Computed values

When lead at the copper position (Pb_Cu) in KCuTe in P6₃/mmc, #194 (site fraction 1/8) is calculated with r2SCAN+rVV10 (remark: doubtful: the moment doesn't fit the electron count, so bands are partly filled on this k-mesh), the net spin magnetisation per cell is 0.667 μB and the largest local spin magnetic moment μ_spin is 0.197 μB.
When magnesium at the silicon position (Mg_Si) in orthorhombic silicon diselenide in Ibam, #72 (site fraction 1/12) is calculated with DFT-PBEsol (remark: doubtful), the net spin magnetisation per cell is 0.217 μB and the largest local spin magnetic moment μ_spin is 0.050 μB.
We ran r2SCAN+D3(BJ)-ATM on a neutral vacant oxygen site (Va_O) (next to 5 Mg and 1 V) in CaMg₆VO₈ in P4/mmm, #123 (calculated in a cell of 32 atoms) and found that its net spin magnetisation per cell is 6 μB and its largest local spin magnetic moment μ_spin is 2.361 μB.
We ran r2SCAN+rVV10 on silicon at the arsenic position (Si_As) in In₃Ga₂P₄As in I4̄m2, #119 (site fraction 1/5) (remark: doubtful) and found that its net spin magnetisation per cell is 0.500 μB and its largest local spin magnetic moment μ_spin is 0.090 μB.